Computed values

[r2SCAN with HSE06 band edges] ScAl7N8 (Cm), Ta on Al's site, an ordered alloy, on the 2a site with 4 N neighbours at a mean 1.91 Å, in the growth that favours it most, with chemical potentials relative to the elements of -0.43 eV for Ta and -0.35 eV for Al (remark: the host itself is unstable; the chemical potentials are unsure; the defect may not keep this charge in a larger cell; an unsure finite-size correction; not checked against measurements): charge-state -3 formation energy (EF at the VB maximum) = 19.58 eV
[r2SCAN+rVV10 with HSE06 band edges] 2H-MoS2 (P63/mmc), Er_Mo, at the chemical-potential limit giving the lowest formation energy, Δμ(Er) = -5.88 eV, Δμ(Mo) = -2.92 eV (elemental references) (remark: the defect may not keep this charge in a larger cell; the guest's 4f shell is frozen; not checked against measurements): charge-state +1 formation energy (EF at the VB maximum) = 4.06 eV
[hybrid DFT (HSE06)] rhombohedral BaTiO3 (R3m), C_Ba, Δμi = 0 for all elements, relative to the elemental phases (remark: not converged with the cell's size; not checked against measurements): charge-state +1 formation energy (EF at the VB maximum) = 4.93 eV
[r2SCAN+rVV10 with HSE06 band edges] 2H-MoSe2, W_Mo, at the chemical-potential limit giving the lowest formation energy, Δμ(W) = 0 eV, Δμ(Mo) = -0.42 eV (elemental references) (remark: not checked against measurements): charge-state 0 formation energy (EF at the VB maximum) = -0.01 eV, formation energy (EF = Eg/2) = -0.01 eV
[r2SCAN with HSE06 band edges] GaN, Au_i, best-case growth conditions for incorporation, μ_Au = -0.17 eV with the elemental standard state as zero (remark: a lower state may be missing; not checked against measurements): charge-state +2 formation energy (EF at the VB maximum) = 5.92 eV, charge-state +1 formation energy (EF at the VB maximum) = 5.52 eV, charge-state 0 formation energy (EF at the VB maximum) = 8.56 eV, charge-state -1 formation energy (EF at the VB maximum) = 12.20 eV, formation energy (EF = Eg/2) = 7.13 eV
[r2SCAN+rVV10 with HSE06 band edges] In4AsP3 (P-43m), Sn_P, ordered alloy, under the most favorable growth conditions for the defect, Δμ_Sn = 0 eV and Δμ_P = -0.7 eV relative to the elemental phases (remark: not checked against measurements): charge-state +2 formation energy (EF at the VB maximum) = 1.37 eV, charge-state +1 formation energy (EF at the VB maximum) = 1.06 eV, charge-state 0 formation energy (EF at the VB maximum) = 1.29 eV, charge-state -1 formation energy (EF at the VB maximum) = 1.81 eV, formation energy (EF = Eg/2) = 1.24 eV
[r2SCAN with HSE06 band edges + a polaron self-interaction correction] 4H-SiC (P63mc), Ta on Si's site, on the 2a site with 4 C neighbours at a mean 1.88 Å, in the growth that favours it most, with chemical potentials relative to the elements of -1.35 eV for Ta and -0.59 eV for Si (remark: not checked against measurements): charge-state 0 formation energy (EF at the VB maximum) = 3.81 eV
[r2SCAN+rVV10 with HSE06 band edges] γ-InSe (R3m), interstitial Ta, in the growth that favours it most, with chemical potentials relative to the elements of -0.36 eV for Ta (remark: a lower state may be missing; an unsure finite-size correction; not checked against measurements): charge-state +4 formation energy (EF at the VB maximum) = 2.46 eV, charge-state +3 formation energy (EF at the VB maximum) = 1.85 eV
[r2SCAN+rVV10 with HSE06 band edges] As2Se3 (C2/m), Sn_Se, 4i Wyckoff site, 3 As neighbours, mean distance 2.64 Å, most favourable growth conditions, Δμ_Sn = -0.92 eV and Δμ_Se = -0.2 eV relative to the elemental phases (remark: not checked against measurements): charge-state 0 formation energy (EF at the VB maximum) = 1.82 eV, charge-state -1 formation energy (EF at the VB maximum) = 2.46 eV, charge-state -2 formation energy (EF at the VB maximum) = 3.00 eV, formation energy (EF = Eg/2) = 1.82 eV
[r2SCAN with HSE06 band edges] HfZrO4 (P21), N_O, ordered alloy, substitution at a 2a site surrounded by 2 zirconium, 1 hafnium and 1 oxygen atoms on average 2.21 Å away, grown to best favour this substitution, with nitrogen and oxygen chemical potentials of -1.03 and -4.13 eV referenced to the pure elements (remark: an unsure finite-size correction; not checked against measurements): charge-state +5 formation energy (EF at the VB maximum) = -3.47 eV
[r2SCAN with HSE06 band edges] corundum (Al2O3), H_O, at the chemical-potential limit giving the lowest formation energy, Δμ(H) = -0.71 eV, Δμ(O) = -5.51 eV (elemental references) (remark: not checked against measurements): charge-state +1 formation energy (EF at the VB maximum) = -3.26 eV, charge-state 0 formation energy (EF at the VB maximum) = 3.78 eV, charge-state -1 formation energy (EF at the VB maximum) = 10.93 eV, formation energy (EF = Eg/2) = 0.79 eV
[r2SCAN+rVV10 with HSE06 band edges] 2H-WSe2, Er_W, μ_Er = 0 eV and μ_W = 0 eV, referenced to the elements (remark: the guest's 4f shell is frozen; not checked against measurements): charge-state +1 formation energy (EF at the VB maximum) = -0.28 eV, charge-state 0 formation energy (EF at the VB maximum) = -0.36 eV, charge-state -1 formation energy (EF at the VB maximum) = 0.07 eV, charge-state -2 formation energy (EF at the VB maximum) = 0.90 eV, charge-state -3 formation energy (EF at the VB maximum) = 2.27 eV, formation energy (EF = Eg/2) = -0.68 eV
[r2SCAN with HSE06 band edges] sinoite (Si2ON2), Al_Si, at the chemical-potential limit giving the lowest formation energy, Δμ(Al) = -2.48 eV, Δμ(Si) = -1.6 eV (elemental references) (remark: not checked against measurements): charge-state -1 formation energy (EF at the VB maximum) = 3.89 eV, formation energy (EF = Eg/2) = 0.58 eV
[r2SCAN+rVV10 with HSE06 band edges] zinc-blende InSb (F-43m), B on In's site, in the growth that favours it most, with chemical potentials relative to the elements of 0 eV for B and -0.41 eV for In (remark: an unsure finite-size correction; not checked against measurements): charge-state 0 formation energy (EF at the VB maximum) = 1.90 eV, charge-state -1 formation energy (EF at the VB maximum) = 2.99 eV, formation energy (EF = Eg/2) = 1.90 eV
[r2SCAN with HSE06 band edges] c-BAs, Cr_i, best-case growth conditions for incorporation, μ_Cr = -0.83 eV with the elemental standard state as zero (remark: a lower state may be missing; not checked against measurements): charge-state +2 formation energy (EF at the VB maximum) = 4.17 eV, charge-state +1 formation energy (EF at the VB maximum) = 4.29 eV, charge-state 0 formation energy (EF at the VB maximum) = 4.94 eV, charge-state -1 formation energy (EF at the VB maximum) = 6.84 eV, charge-state -2 formation energy (EF at the VB maximum) = 9.32 eV, formation energy (EF = Eg/2) = 4.94 eV
[r2SCAN+rVV10 with HSE06 band edges] wurtzite CdS (P63mc), Ge_Cd, at the chemical-potential limit giving the lowest formation energy, Δμ(Ge) = 0 eV, Δμ(Cd) = -0.9 eV (elemental references) (remark: not checked against measurements): charge-state +2 formation energy (EF at the VB maximum) = -1.72 eV, charge-state +1 formation energy (EF at the VB maximum) = -0.31 eV, charge-state 0 formation energy (EF at the VB maximum) = 1.10 eV, formation energy (EF = Eg/2) = 0.51 eV
[r2SCAN+rVV10 with HSE06 band edges] α-GeTe (R3m), Ar_i, best-case growth conditions for incorporation, μ_Ar = 0 eV with the elemental standard state as zero (remark: a lower state may be missing; not converged with the cell's size; not checked against measurements): charge-state -1 formation energy (EF at the VB maximum) = 3.32 eV
[r2SCAN with HSE06 band edges] CuAu-ordered GaAlAs2 (P-4m2), Ge_As, ordered alloy, under the most favorable growth conditions for the defect, Δμ_Ge = 0 eV and Δμ_As = -0.9 eV relative to the elemental phases (remark: not checked against measurements): charge-state 0 formation energy (EF at the VB maximum) = 1.23 eV, charge-state -1 formation energy (EF at the VB maximum) = 1.38 eV, formation energy (EF = Eg/2) = 0.46 eV
[hybrid DFT (HSE06)] rutile TiO2 (P42/mnm), interstitial Ni, with the pure elements as reservoirs (remark: a lower state may be missing; not converged with the cell's size; a hybrid suits this metal reservoir poorly; not checked against measurements): charge-state +1 formation energy (EF at the VB maximum) = -1.50 eV
[hybrid DFT (HSE06)] alpha-Ga2O3 (R-3c), interstitial Ta, with the pure elements as reservoirs (remark: a lower state may be missing; a hybrid suits this metal reservoir poorly; not checked against measurements): charge-state +3 formation energy (EF at the VB maximum) = -6.85 eV
[r2SCAN+rVV10 with HSE06 band edges + a hydrogenic model with r2SCAN's band mass] InAs, Si_As, at the chemical-potential limit giving the lowest formation energy, Δμ(Si) = 0 eV, Δμ(As) = -0.72 eV (elemental references) (remark: not checked against measurements): charge-state 0 formation energy (EF at the VB maximum) = 1.28 eV
[r2SCAN with HSE06 band edges] B-Ta2O5 (C2/c), Si_O, 4e site, 2 × Ta at avg. 1.91 Å, most favorable growth limit for this defect, Δμ(Si) = -0.85 eV, Δμ(O) = -4.1 eV vs. the elements (remark: a lower state may be missing; not checked against measurements): charge-state +4 formation energy (EF at the VB maximum) = -11.53 eV, charge-state +2 formation energy (EF at the VB maximum) = -3.98 eV
[r2SCAN with HSE06 band edges] yttrium aluminum garnet (Y3Al5O12), Sn_Y, at the chemical-potential limit giving the lowest formation energy, Δμ(Sn) = 0 eV, Δμ(Y) = -5.87 eV (elemental references) (remark: not checked against measurements): charge-state +1 formation energy (EF at the VB maximum) = -2.30 eV, charge-state 0 formation energy (EF at the VB maximum) = 1.75 eV, charge-state -1 formation energy (EF at the VB maximum) = 5.66 eV, formation energy (EF = Eg/2) = 0.83 eV
[r2SCAN with HSE06 band edges] AlAs, Cl_i, best-case growth conditions for incorporation, μ_Cl = -1.96 eV with the elemental standard state as zero (remark: a lower state may be missing; not checked against measurements): charge-state +1 formation energy (EF at the VB maximum) = 2.33 eV, charge-state 0 formation energy (EF at the VB maximum) = 4.26 eV, charge-state -1 formation energy (EF at the VB maximum) = 4.56 eV, formation energy (EF = Eg/2) = 3.38 eV
[r2SCAN with HSE06 band edges] HfO2 (Pca21), Se_O, 4a Wyckoff site, 3 Hf + 1 O neighbours at a mean 2.21 Å, growth conditions most favourable to the defect, Δμ_Se = 0 eV, Δμ_O = -3.35 eV (remark: not checked against measurements): charge-state +3 formation energy (EF at the VB maximum) = -1.29 eV, charge-state +2 formation energy (EF at the VB maximum) = -0.45 eV, charge-state +1 formation energy (EF at the VB maximum) = 1.63 eV, charge-state 0 formation energy (EF at the VB maximum) = 3.58 eV, formation energy (EF = Eg/2) = 3.58 eV
[r2SCAN with HSE06 band edges] Zn2SnO4 (P4122), Na_i, best-case growth conditions for incorporation, μ_Na = -1.57 eV with the elemental standard state as zero (remark: a lower state may be missing; not checked against measurements): charge-state +1 formation energy (EF at the VB maximum) = -0.99 eV, formation energy (EF = Eg/2) = 0.64 eV
[r2SCAN+rVV10 with HSE06 band edges + a hydrogenic model with r2SCAN's band mass] 2H-WS2 (P63/mmc), interstitial Cu, in the growth that favours it most, with chemical potentials relative to the elements of 0 eV for Cu (remark: a lower state may be missing; not checked against measurements): charge-state 0 formation energy (EF at the VB maximum) = 1.97 eV
[r2SCAN with HSE06 band edges + a hydrogenic model with r2SCAN's band mass] rutile GeO2 (P42/mnm), Si_i, best-case growth conditions for incorporation, μ_Si = -3.61 eV with the elemental standard state as zero (remark: a lower state may be missing; not checked against measurements): charge-state +1 formation energy (EF at the VB maximum) = 4.01 eV, charge-state 0 formation energy (EF at the VB maximum) = 7.75 eV
[hybrid DFT (HSE06)] ZnInGaO4 (R3m), S_O, Wyckoff site 3a, neighbours Ga: 1, Zn: 3, mean distance 1.98 Å, each chemical potential equal to the energy per atom of the pure element (remark: an unsure finite-size correction; not checked against measurements): charge-state +6 formation energy (EF at the VB maximum) = -4.09 eV
[r2SCAN with HSE06 band edges] GaAl7N8 (Cm), Er_Ga, ordered alloy, Er and Ga chemical potentials of 0 and 0 eV, respectively, referenced to the pure elements (remark: the guest's 4f shell is frozen; not checked against measurements): charge-state 0 formation energy (EF at the VB maximum) = -0.57 eV, charge-state -1 formation energy (EF at the VB maximum) = 5.23 eV, formation energy (EF = Eg/2) = -0.57 eV
[hybrid DFT (HSE06)] ferroelectric LiNbO3, Mo_Li, Δμi = 0 for all elements, relative to the elemental phases (remark: a hybrid suits this metal reservoir poorly; not checked against measurements): charge-state +4 formation energy (EF at the VB maximum) = -10.77 eV, charge-state +3 formation energy (EF at the VB maximum) = -7.86 eV, charge-state +2 formation energy (EF at the VB maximum) = -4.69 eV, charge-state +1 formation energy (EF at the VB maximum) = -0.48 eV, charge-state -1 formation energy (EF at the VB maximum) = 8.13 eV
[r2SCAN with HSE06 band edges] YAl3N4 (Cm), B_Y, ordered alloy, under the most favorable growth conditions for the defect, Δμ_B = -1.72 eV and Δμ_Y = -2.89 eV relative to the elemental phases (remark: the host itself is unstable; the chemical potentials are unsure; not checked against measurements): charge-state +2 formation energy (EF at the VB maximum) = -2.41 eV, charge-state 0 formation energy (EF at the VB maximum) = -0.27 eV, formation energy (EF = Eg/2) = -0.27 eV